Bi3SbS2TeSe3 (Cm) was studied in r2SCAN+rVV10, where its mixing enthalpy with respect to Cm Bi3SbS2Te4 and Cm Bi3SbS2Se4 equals -10.88 meV atom⁻¹.